Relaxed structures from a DFT study of Co substituting for Rh at the coincidence interface of RhAl(110) with O-terminated α-quartz SiO2(0001)

They can include metastable forms and reference structures, such as a clean host or a free molecule. Learned potentials proposed many of the starting structures, and made any amorphous part.

A slab (Al61CoO72Rh60Si30, net moment 2.3 μB), relaxed in r2SCAN with the first 38 atoms held:
224
Lattice="0 8.4245 0 -14.8926 0 0 0 0 36.87" pbc="T T F"
Si -5.125 2.963 15.341
Si -7.641 7.001 15.289
Si -2.621 7.114 15.312
Si -10.2 2.523 15.372
Si -0.187 2.791 15.373
Si -12.622 6.789 15.406
O -1.437 8.027 15.895
O -3.936 3.695 16.121
O -11.61 2.44 16.175
O -14.025 6.661 16.205
O -8.972 6.839 16.205
O -6.437 7.47 16.239
O -1.427 2.673 16.416
O -6.325 2.757 16.416
O -9.073 2.814 16.507
O -14.063 3.468 16.507
O -3.625 6.866 16.564
O -11.574 7.216 16.624
Al -0.347 7.653 17.193
Al -12.498 3.417 17.413
Al -9.851 7.687 17.483
Al -3.614 3.521 17.828
Al -6.742 3.625 17.899
Al -0.682 3.595 17.859
Al -6.664 7.776 17.946
Al -9.608 3.59 18.023
Al -3.731 7.873 18.018
Rh -2.101 1.332 18.122
Al -12.581 7.77 18.12
Rh -14.122 1.272 18.214
Rh -8.294 1.284 18.189
Rh -11.154 1.368 18.217
Rh -5.258 1.433 18.183
Rh -11.219 5.459 18.215
Rh -14.065 5.607 18.196
Rh -8.239 5.644 18.19
Rh -5.18 5.597 18.221
Rh -2.212 5.625 18.195
O -2.75 1.037 6.499
O -8.44 1.5 6.645
O -6.135 5.409 6.628
O -11.153 5.582 6.607
O -4.103 1.056 6.682
O -13.624 1.513 6.816
O -1.944 4.701 6.778
O -10.153 6.41 7.568
O -5.233 6.354 7.576
O -12.614 2.353 7.749
O -7.538 2.224 7.77
Si -8.527 0.997 8.18
Si -3.429 1.279 8.244
Si -6.109 5.149 8.224
Si -11.075 5.219 8.18
Si -2.045 4.264 8.331
Si -13.467 1.123 8.382
O -2.779 2.787 8.406
O -10.401 3.881 8.715
O -7.963 8.016 8.658
O -12.765 8.184 8.82
O -2.747 8.321 8.807
O -5.371 3.909 8.883
O -9.788 1.351 9.119
O -0.624 3.973 9.095
O -2.641 5.585 9.11
O -4.755 1.387 9.22
O -7.346 5.526 9.182
O -12.264 5.623 9.19
O -14.658 1.445 9.415
Si -10.3 2.714 9.815
Si -7.878 6.906 9.822
Si -2.874 7.041 9.807
Si -12.75 6.986 9.907
Si -5.294 2.706 9.957
Si -0.334 2.789 10.14
O -11.738 2.402 10.496
O -9.326 6.581 10.476
O -14.213 6.782 10.521
O -4.343 6.965 10.496
O -6.757 2.419 10.594
O -1.681 2.393 10.93
O -9.271 3.175 10.969
O -1.808 7.322 11.013
O -6.887 7.452 10.974
O -4.261 3.161 11.122
O -11.749 7.338 11.129
O -14.118 3.273 11.211
Si -5.421 7.315 11.644
Si -12.656 2.884 11.743
Si -7.829 2.985 11.664
Si -10.259 7.104 11.69
Si -0.36 7.159 11.69
Si -2.863 2.932 11.886
O -9.689 0.086 12.223
O -7.354 4.411 12.238
O -5.077 0.289 12.391
O -12.022 4.199 12.415
O -14.748 0.05 12.514
O -2.445 4.348 12.541
O -12.723 1.698 12.84
O -0.383 5.971 12.783
O -5.463 6.132 12.752
O -7.978 1.952 12.901
O -10.267 6.045 12.926
O -3.006 1.811 13.031
Si -8.834 0.705 13.44
Si -6.4 4.995 13.406
Si -13.698 0.651 13.589
Si -4.081 0.746 13.585
Si -11.129 4.848 13.581
Si -1.36 4.96 13.559
O -5.506 3.807 14.017
O -0.426 3.776 14.144
O -3.324 7.84 14.069
O -7.843 8.046 14.074
O -10.203 3.737 14.289
O -12.767 7.931 14.273
O -9.878 1.15 14.602
O -7.311 5.573 14.606
O -12.121 5.423 14.739
O -14.468 1.421 14.796
O -4.812 1.446 14.835
O -2.077 5.683 14.8
Al -0.717 1.442 20.14
Al -6.708 1.459 20.132
Al -3.686 1.47 20.079
Rh -2.199 3.541 20.114
Rh -14.124 3.568 20.133
Al -6.685 5.681 20.123
Al -3.692 5.667 20.147
Al -0.727 5.673 20.111
Al -9.661 1.449 20.172
Al -12.635 1.463 20.167
Rh -11.139 3.546 20.188
Rh -8.15 3.574 20.159
Rh -5.187 3.569 20.157
Al -12.63 5.651 20.189
Al -9.666 5.677 20.162
Rh -14.133 7.744 20.19
Rh -11.118 7.768 20.186
Rh -8.164 7.779 20.185
Rh -5.188 7.796 20.16
Rh -2.22 7.8 20.168
Al -12.633 3.562 22.227
Al -9.66 3.568 22.232
Al -6.663 3.571 22.228
Al -3.697 3.565 22.203
Al -0.71 3.566 22.191
Rh -2.207 5.667 22.241
Al -12.632 7.777 22.222
Al -6.687 7.787 22.222
Al -3.689 7.79 22.21
Al -0.726 7.777 22.225
Rh -14.12 1.459 22.255
Rh -11.144 1.461 22.292
Rh -8.166 1.48 22.275
Rh -5.184 1.465 22.253
Rh -2.21 1.48 22.254
Rh -14.127 5.673 22.269
Rh -11.138 5.677 22.281
Rh -8.16 5.672 22.274
Rh -5.189 5.689 22.258
Al -9.639 7.78 22.25
Al -0.715 1.468 24.338
Rh -14.118 3.576 24.33
Rh -5.186 3.578 24.34
Rh -2.204 3.582 24.322
Al -3.697 5.677 24.338
Al -0.718 5.682 24.347
Rh -14.121 7.789 24.335
Rh -5.192 7.787 24.348
Rh -2.213 7.782 24.327
Al -12.643 1.469 24.381
Al -9.659 1.472 24.378
Al -6.668 1.473 24.359
Al -3.693 1.473 24.351
Rh -11.143 3.579 24.361
Rh -8.166 3.575 24.356
Al -12.633 5.681 24.358
Al -9.648 5.679 24.371
Al -6.681 5.679 24.359
Rh -11.14 7.787 24.358
Rh -8.162 7.794 24.357
Rh -14.142 1.457 26.431
Rh -11.146 1.474 26.441
Rh -8.162 1.471 26.429
Rh -5.182 1.496 26.432
Rh -2.189 1.483 26.397
Al -0.69 3.565 26.442
Rh -5.193 5.649 26.422
Rh -14.114 5.703 26.4
Rh -11.141 5.681 26.429
Rh -8.163 5.681 26.43
Rh -2.215 5.659 26.401
Al -3.716 7.789 26.437
Al -12.644 3.574 26.485
Al -9.652 3.577 26.501
Al -6.687 3.573 26.49
Al -3.684 3.569 26.465
Al -12.621 7.797 26.474
Al -9.658 7.788 26.495
Al -6.676 7.788 26.487
Al -0.718 7.803 26.467
Co -2.162 3.65 28.376
Rh -14.146 3.665 28.45
Rh -2.22 7.684 28.447
Al -3.547 1.414 28.534
Rh -11.155 3.562 28.487
Rh -8.144 3.574 28.497
Rh -14.133 7.717 28.488
Rh -11.154 7.799 28.487
Rh -8.164 7.787 28.485
Rh -5.186 7.792 28.454
Al -12.776 1.475 28.64
Al -9.657 1.469 28.632
Al -6.673 1.461 28.637
Rh -5.104 3.548 28.566
Al -0.741 5.648 28.594
Al -12.624 5.681 28.641
Al -9.667 5.681 28.631
Al -6.666 5.682 28.64
Al -3.702 5.703 28.552
Rh -0.814 1.581 28.852
Al -3.385 3.535 30.266
Al -0.757 8.181 30.323

A slab (Al61CoO72Rh60Si30, net moment 3 μB), relaxed in r2SCAN with the first 38 atoms held:
224
Lattice="0 8.4245 0 -14.8926 0 0 0 0 36.87" pbc="T T F"
Si -5.125 2.963 15.341
Si -7.641 7.001 15.289
Si -2.621 7.114 15.312
Si -10.2 2.523 15.372
Si -0.187 2.791 15.373
Si -12.622 6.789 15.406
O -1.437 8.027 15.895
O -3.936 3.695 16.121
O -11.61 2.44 16.175
O -14.025 6.661 16.205
O -8.972 6.839 16.205
O -6.437 7.47 16.239
O -1.427 2.673 16.416
O -6.325 2.757 16.416
O -9.073 2.814 16.507
O -14.063 3.468 16.507
O -3.625 6.866 16.564
O -11.574 7.216 16.624
Al -0.347 7.653 17.193
Al -12.498 3.417 17.413
Al -9.851 7.687 17.483
Al -3.614 3.521 17.828
Al -6.742 3.625 17.899
Al -0.682 3.595 17.859
Al -6.664 7.776 17.946
Al -9.608 3.59 18.023
Al -3.731 7.873 18.018
Rh -2.101 1.332 18.122
Al -12.581 7.77 18.12
Rh -14.122 1.272 18.214
Rh -8.294 1.284 18.189
Rh -11.154 1.368 18.217
Rh -5.258 1.433 18.183
Rh -11.219 5.459 18.215
Rh -14.065 5.607 18.196
Rh -8.239 5.644 18.19
Rh -5.18 5.597 18.221
Rh -2.212 5.625 18.195
O -2.751 1.036 6.499
O -8.439 1.499 6.645
O -6.134 5.41 6.629
O -11.153 5.582 6.606
O -4.104 1.06 6.682
O -13.623 1.513 6.815
O -1.944 4.702 6.778
O -10.153 6.41 7.567
O -5.231 6.354 7.578
O -12.614 2.353 7.749
O -7.537 2.223 7.769
Si -8.527 0.997 8.18
Si -3.43 1.279 8.244
Si -6.108 5.15 8.224
Si -11.075 5.219 8.18
Si -2.045 4.264 8.332
Si -13.467 1.124 8.382
O -2.779 2.787 8.406
O -10.401 3.881 8.715
O -7.963 8.015 8.658
O -12.765 8.184 8.82
O -2.748 8.321 8.807
O -5.371 3.908 8.883
O -9.788 1.351 9.118
O -0.625 3.974 9.096
O -2.642 5.586 9.11
O -4.755 1.387 9.221
O -7.345 5.526 9.183
O -12.264 5.624 9.189
O -14.658 1.446 9.415
Si -10.3 2.715 9.815
Si -7.878 6.906 9.822
Si -2.874 7.041 9.807
Si -12.751 6.986 9.907
Si -5.294 2.706 9.957
Si -0.334 2.789 10.14
O -11.738 2.402 10.496
O -9.327 6.581 10.476
O -14.213 6.782 10.521
O -4.344 6.966 10.496
O -6.757 2.419 10.594
O -1.681 2.394 10.93
O -9.271 3.175 10.969
O -1.808 7.322 11.013
O -6.887 7.452 10.974
O -4.26 3.161 11.122
O -11.749 7.338 11.129
O -14.118 3.273 11.21
Si -5.421 7.315 11.645
Si -12.656 2.884 11.743
Si -7.829 2.985 11.664
Si -10.259 7.103 11.69
Si -0.36 7.159 11.69
Si -2.863 2.931 11.886
O -9.689 0.086 12.223
O -7.355 4.411 12.238
O -5.077 0.289 12.391
O -12.022 4.199 12.415
O -14.748 0.049 12.514
O -2.445 4.347 12.542
O -12.723 1.697 12.84
O -0.383 5.97 12.782
O -5.463 6.132 12.752
O -7.978 1.952 12.901
O -10.267 6.045 12.926
O -3.006 1.811 13.031
Si -8.834 0.704 13.44
Si -6.4 4.995 13.406
Si -13.698 0.651 13.589
Si -4.081 0.746 13.585
Si -11.129 4.848 13.581
Si -1.36 4.96 13.559
O -5.506 3.806 14.016
O -0.426 3.776 14.144
O -3.324 7.839 14.069
O -7.843 8.046 14.074
O -10.203 3.737 14.289
O -12.768 7.931 14.273
O -9.878 1.15 14.602
O -7.311 5.573 14.606
O -12.121 5.423 14.739
O -14.468 1.421 14.796
O -4.812 1.446 14.835
O -2.077 5.683 14.8
Al -0.719 1.443 20.141
Al -6.706 1.459 20.133
Al -3.686 1.471 20.081
Rh -2.2 3.542 20.119
Rh -14.126 3.568 20.133
Al -6.683 5.681 20.124
Al -3.692 5.667 20.149
Al -0.729 5.674 20.113
Al -9.659 1.45 20.169
Al -12.637 1.463 20.165
Rh -11.141 3.546 20.185
Rh -8.148 3.575 20.158
Rh -5.185 3.569 20.159
Al -12.631 5.651 20.189
Al -9.665 5.677 20.16
Rh -14.136 7.743 20.187
Rh -11.117 7.767 20.183
Rh -8.162 7.779 20.184
Rh -5.187 7.797 20.162
Rh -2.222 7.8 20.172
Al -12.636 3.563 22.224
Al -9.66 3.569 22.226
Al -6.66 3.572 22.228
Al -3.696 3.566 22.211
Al -0.713 3.566 22.195
Rh -2.209 5.667 22.25
Al -12.633 7.777 22.216
Al -9.638 7.78 22.246
Al -6.685 7.787 22.223
Al -3.689 7.791 22.215
Al -0.729 7.777 22.226
Rh -14.123 1.457 22.25
Rh -11.143 1.461 22.285
Rh -8.165 1.481 22.273
Rh -5.182 1.465 22.257
Rh -2.212 1.48 22.263
Rh -14.13 5.673 22.267
Rh -11.139 5.677 22.277
Rh -8.159 5.672 22.272
Rh -5.187 5.69 22.262
Al -0.717 1.469 24.342
Rh -14.12 3.576 24.329
Rh -5.186 3.578 24.344
Rh -2.205 3.582 24.343
Al -3.697 5.676 24.349
Rh -14.122 7.787 24.325
Rh -11.139 7.787 24.35
Rh -2.213 7.784 24.34
Al -12.638 1.47 24.361
Al -9.659 1.472 24.372
Al -6.668 1.473 24.358
Al -3.691 1.475 24.368
Rh -11.142 3.58 24.355
Rh -8.168 3.576 24.35
Al -12.636 5.681 24.351
Al -9.648 5.681 24.365
Al -6.681 5.681 24.358
Al -0.718 5.679 24.352
Rh -8.162 7.795 24.353
Rh -5.191 7.789 24.352
Rh -14.123 1.446 26.406
Rh -11.15 1.474 26.432
Rh -8.169 1.469 26.425
Rh -5.189 1.5 26.436
Rh -2.181 1.472 26.43
Rh -14.115 5.72 26.404
Rh -11.144 5.684 26.421
Rh -8.17 5.686 26.426
Rh -5.195 5.651 26.423
Rh -2.21 5.668 26.417
Al -12.642 3.581 26.471
Al -9.657 3.577 26.495
Al -6.707 3.576 26.474
Al -3.687 3.569 26.488
Al -0.685 3.564 26.465
Al -12.622 7.795 26.459
Al -9.664 7.79 26.492
Al -6.68 7.789 26.485
Al -3.719 7.79 26.451
Al -0.709 7.805 26.471
Co -14.095 7.735 28.408
Al -3.596 1.397 28.549
Rh -11.159 3.566 28.476
Rh -8.16 3.575 28.491
Rh -2.195 3.625 28.531
Rh -14.111 3.67 28.454
Rh -2.198 7.7 28.466
Rh -11.187 7.803 28.477
Rh -8.174 7.788 28.482
Rh -5.199 7.792 28.459
Al -12.768 1.465 28.627
Al -9.667 1.471 28.627
Rh -5.196 3.56 28.553
Al -12.631 5.699 28.624
Al -9.674 5.683 28.628
Al -3.721 5.726 28.558
Al -0.672 5.682 28.593
Al -6.692 1.458 28.651
Al -6.686 5.689 28.652
Rh -0.573 1.427 28.798
Al -0.636 8.063 30.297
Al -3.675 3.56 30.366
